First-principles data

* BaMgAuZn (R3m), (11-20) surface, 7.0 Å film: mBEEF (remark: doubtful: it includes the strain energy of another functional's geometry) surface energy 0.7 J/m^2